DFT results

We ran RPBE ΔSCF on r2SCAN+rVV10 geometries on a surface Ta atom (bonded to H and 10 Ta, and to Si of the adsorbate; 0.1 Å above the adsorbate-free surface's top heavy atom; Ta-Ta 2.75 to 3.60 Å, Ta-adsorbate Si 2.50 Å) beside reacted SiH3(NiPr2) (split into C6H14NSi (on Ta) and 3 × H (on Ta)) on bare (110)-oriented tantalum surface (adsorbed at a surface density of 0.81 × 10¹⁴ per cm²) (remark: its lab check passed, but had no case like this; other products may be lower) and found that its core-level Ta 4f7/2 binding energy (from the Fermi level, calibrated to one measured line) is 21.82 eV and its core-level Ta 4f7/2 binding-energy shift (relative to the substrate's own line) is 0.26 eV.
When the reaction B-C + CH3OH → B-OCH3 + H-C of one molecule with one B-C bond in non-crystalline SiBCN with 8 atom % H (represented by Si28B24N54C8H10) (for a single 1.65 Å bond selected for its low transition-state energy, attacked B coordinated by 2 N and 1 C, leaving C by 3 B and 1 Si at 103°, 113° and 117° to that bond) is calculated with PBE0-D3(BJ) on r2SCAN+rVV10 geometries (remark: not checked against measurements; the glass is a bond-switching model; this glass's gap and easiest reactions may be those of defects), the energy of the molecule beside the bond before it reacts (relative to the free gas and the empty glass) is -0.75 eV.
We ran HSE06 on r2SCAN+rVV10 geometries on cerium-doped Hf0.5Zr0.5O2, antipolar orthorhombic phase (Pbca), dopant concentration 12.5% of cation sites (on a (111) polar-phase template at -2% epitaxial strain, in its own energetically favored orientation, one Hf14Zr14Ce4O64 quasirandom configuration) (remark: not checked against measurements) and found that its energy relative to the polar Pca21 film is -6.1 meV per formula unit.
When a 2-atom gold cluster on oxygen-covered Mo(110) (1/2 monolayer, three-fold hollows, 2×1) (most stable structure located, not reacted with the substrate) is calculated with RPBE (remark: the same calculation in r2SCAN+rVV10 missed its lab check), the binding energy per atom against isolated adatoms (positive if bound) is 0.05 eV, the energy to detach one atom as an isolated adatom is 0.10 eV, the energy per atom relative to the bulk metal is 0.18 eV and the binding energy per atom against free atoms (positive if bound) is 2.27 eV.
We ran rev-vdW-DF2 on a bilayer of PtSSe (Se-Pt-S from the bottom) on ZrS2 in AbC AcB stacking (sites lettered from the bottom, anions in capitals, strained to a common lattice) (remark: not checked against measurements) and found that its valence band maximum relative to the vacuum above is -6.568 eV and its conduction band minimum relative to the vacuum above is -6.191 eV.
When the reaction O-H* + WF6 → O-WF5* + HF (first ligand exchange) on tetragonal α-cristobalite SiO2(101), 2.4 OSiMe3 nm⁻² plus 2.4 OH nm⁻² (lateral cell size 1.63 nm²) is calculated with HSE06-D3(BJ)//r2SCAN+rVV10 (remark: not checked against measurements), the adsorption energy before reaction (negative if bound) is -0.37 eV, the reaction energy (from the separated reactants to the separated products) is -0.05 eV, the reaction energy (from the separated reactants to the separated products, at the best site found) is -0.11 eV, the reaction energy (from the separated reactants to the adsorbed products, before desorption) is -0.45 eV and the desorption energy of the gaseous product is 0.40 eV.
We ran GGA-PBEsol on antipolar orthorhombic (Pbca) Hf0.5Zr0.5O2 (clamped to the polar phase's (011) plane at +1% biaxial strain, in its own lowest orientation, one quasi-random Hf16Zr16O64 cell) (remark: not checked against measurements) and found that its energy relative to the polar Pca21 film is -9.6 meV per formula unit.
When the reaction O-H* + TiCl4 → O-TiCl3* + HCl (first ligand exchange) on hydroxylated monoclinic HfO2 (001) with a bridging OH density of 7.6 nm⁻² (lateral cell size 1.06 nm²) is calculated with r2SCAN+rVV10, the zero-point correction to the activation barrier (from the adsorbed state) is -0.03 eV, the zero-point correction to the transition-state energy (relative to the separated reactants) is 0.00 eV, the zero-point correction to the adsorption energy before reaction is 0.03 eV and the zero-point correction to the reaction energy (from the separated reactants to the separated products) is -0.11 eV.
When diffusion of Ti along the fcc Cu Σ5 (210)[001] symmetric tilt GB is calculated with RPBE (remark: the same calculation in r2SCAN missed its lab check), the migration barrier of the pair of substitutional Ti and a vacancy on Cu sites (along [001]) is 0.80 eV, the migration barrier of the Ti interstitial or interstitialcy (along [001]) is 1.21 eV and the migration barrier of the Ti interstitial or interstitialcy (along [1-20]) is 1.21 eV.
We ran optB88-vdW on rev-vdW-DF2 geometries on an ordered monolayer of the carboxylic acid C13H10O2 (R-COOH → RCOO* + ½ H2, R = biphenyl-4-yl) on bare Ir(111) (3.93 molecules per nm², 2 per cell) (remark: not checked against measurements; a thicker slab probably binds a little more strongly) and found that its reaction energy per molecule (from the uncoated surface and the gas, negative if favourable) is -1.69 eV.
When an O vacancy near the interface of orthorhombic Hf0.5Zr0.5O2(100) on amorphous SiO2 (5.0 Å into the amorphous SiO2 from interface 1, total charge 0, reaction: Si-Si + HF → Si-F + H-Si) is calculated with r²SCAN (remark: one path at one site in one model; may include a change elsewhere in the stack; only H's modes are counted; not checked against measurements), the zero-point correction to the forward barrier (with hydrogen) is -0.147 eV, the zero-point correction to the forward barrier (with deuterium) is -0.104 eV, the zero-point correction to the reverse barrier (with hydrogen) is -0.106 eV, the zero-point correction to the reverse barrier (with deuterium) is -0.075 eV, the zero-point correction to the reaction energy (with hydrogen) is -0.041 eV and the zero-point correction to the reaction energy (with deuterium) is -0.029 eV.
We ran PBEsol ΔSCF on r2SCAN+rVV10 geometries on a C atom (in C3H7O; bonded to H, O and 2 C) of the adsorbed product of the step Ti(OiPr)4 → Ti(OiPr)3* + OiPr* on bare TiN(100) surface (adsorbed at a surface density of 0.86 × 10¹⁴ per cm²) (remark: not checked against measurements; not fully relaxed in its magnetic state; the product may have lower forms; the hole is probably overscreened in this small cell) and found that its core-level C 1s binding-energy shift (relative to C bonded to H, O and 2 C in gaseous Ti(OiPr)4, after adding the adsorbate-free surface's work function) is -1.50 eV.